DFT results

GGA-PBEsol gives Mg2HgZnS4 (R3m) (R3m ordered phase, 30% dissimilar pairs) an energy relative to the R3m order with 20% unlike pairs of 0.950 meV/atom.